First-principles data

- cubic GeTiO$_3$: WC computed band gap 2.00 eV
- Cs2LiSbCl6 (space group P4/mmm), P4/mmm order with 67% unlike pairs: HSE06@PBE computed band gap 1.75 eV